| formula | symmetry | functional | result |
|---|---|---|---|
| monoclinic NaRhO5As | C2/c | r²SCAN | nearest neighbours (As–O) 1.69 Å; nearest neighbours (Rh–O) 1.89 Å; nearest neighbours (Na–O) 2.28 Å |
| monoclinic InUS4 (indium uranium sulfide) | P2/m | r2SCAN+rVV10 | nearest neighbours (U–S) 2.61 Å; nearest neighbours (In–S) 2.64 Å |
| tetragonal Zr4MnPd intermetallic | P4/mcc | r²SCAN | nearest neighbours (Mn–Mn) 2.68 Å; nearest neighbours (Pd–Pd) 2.68 Å; nearest neighbours (Zr–Mn) 2.83 Å |
| tetragonal Ag2SeF6 | P42/mnm | r²SCAN | nearest neighbours (Se–F) 1.94 Å; nearest neighbours (Ag–F) 2.40 Å |
| triclinic C12H20CuN10O6 | P-1 | r2SCAN+rVV10 | nearest neighbours (N–H) 1.01 Å; nearest neighbours (C–H) 1.08 Å; nearest neighbours (O–N) 1.23 Å; nearest neighbours (C–N) 1.30 Å; nearest neighbours (N–N) 1.37 Å; nearest neighbours (Cu–N) 1.94 Å |
| SrAgAl6 | P4/mmm | r²SCAN | nearest neighbours (Al–Al) 2.59 Å; nearest neighbours (Ag–Al) 2.64 Å; nearest neighbours (Sr–Al) 3.38 Å |
| monoclinic Ba5Cr3O13 (barium chromium oxide) | P21 | r2SCAN+U | nearest neighbours (Cr–O) 1.64 Å; nearest neighbours (Ba–O) 2.38 Å |
| orthorhombic MgCu6Zn5 intermetallic | Cmmm | r²SCAN | nearest neighbours (Cu–Zn) 2.48 Å; nearest neighbours (Mg–Cu) 2.59 Å |
| hexagonal TiNb4Te8 (titanium niobium telluride) | P63/mmc | r2SCAN+rVV10 | nearest neighbours (Ti–Te) 2.76 Å; nearest neighbours (Nb–Te) 2.77 Å |
| orthorhombic VKCl2F2 | Cmmm | r2SCAN+U | nearest neighbours (V–F) 1.94 Å; nearest neighbours (V–Cl) 2.39 Å; nearest neighbours (K–Cl) 3.21 Å |
| orthorhombic VRuIr intermetallic | Cmcm | r²SCAN | nearest neighbours (V–Ir) 2.62 Å; nearest neighbours (Ru–Ru) 2.63 Å |
| CeY2NpO8 | Pmmm | r2SCAN+U | nearest neighbours (Np–O) 2.14 Å; nearest neighbours (Ce–O) 2.32 Å; nearest neighbours (Y–O) 2.32 Å |
| tetragonal Cu3FeCr8Se16 (copper iron chromium selenide) | P-4m2 | r²SCAN | nearest neighbours (Cu–Se) 2.38 Å; nearest neighbours (Fe–Se) 2.39 Å; nearest neighbours (Cr–Se) 2.49 Å |
| cubic Ba2GdCmO6 | Fm-3m | r²SCAN | nearest neighbours (Cm–O) 2.14 Å; nearest neighbours (Gd–O) 2.23 Å; nearest neighbours (Ba–O) 3.10 Å |
| tetragonal AgBiMo2O8 (silver bismuth molybdenum oxide) | I-4m2 | r²SCAN | nearest neighbours (Mo–O) 1.77 Å; nearest neighbours (Bi–O) 2.37 Å; nearest neighbours (Ag–O) 2.42 Å |
| monoclinic Cr2MgGe4O12 | C2 | r2SCAN+U | nearest neighbours (Ge–O) 1.71 Å; nearest neighbours (Cr–O) 1.93 Å; nearest neighbours (Mg–O) 2.13 Å |
| orthorhombic Ca2IrPdSn4 intermetallic | Amm2 | r²SCAN | nearest neighbours (Ir–Sn) 2.75 Å; nearest neighbours (Pd–Sn) 2.77 Å; nearest neighbours (Ca–Pd) 3.03 Å; nearest neighbours (Ca–Ir) 3.04 Å |
| triclinic FeSeCl7 | P1 | r2SCAN+U+rVV10 | nearest neighbours (Fe–Cl) 2.16 Å; nearest neighbours (Se–Cl) 2.16 Å |
| tetragonal Ni2MnGe (nickel manganese germanide) | P4/mmm | r²SCAN | nearest neighbours (Ni–Ge) 2.54 Å; nearest neighbours (Ni–Mn) 2.54 Å |
| Y2CuSi | Amm2 | r²SCAN | nearest neighbours (Cu–Si) 2.50 Å; nearest neighbours (Y–Si) 2.97 Å; nearest neighbours (Y–Cu) 2.99 Å |
| Ag4CoF7 | P-1 | r2SCAN+U | nearest neighbours (Co–F) 1.87 Å; nearest neighbours (Ag–F) 2.22 Å |
| triclinic BiB4O9H3 | P-1 | r2SCAN+rVV10 | nearest neighbours (H–O) 0.98 Å; nearest neighbours (B–O) 1.35 Å; nearest neighbours (Bi–O) 2.14 Å |
| rhombohedral Tl2Cd3PuF12 (thallium cadmium plutonium fluoride) | R-3m | r2SCAN+U | nearest neighbours (Pu–F) 2.16 Å; nearest neighbours (Cd–F) 2.19 Å; nearest neighbours (Tl–F) 2.74 Å |
| trigonal Li3Pd4Ga2 intermetallic | P-3m1 | r²SCAN | nearest neighbours (Li–Pd) 2.56 Å; nearest neighbours (Pd–Ga) 2.57 Å; nearest neighbours (Li–Li) 2.58 Å |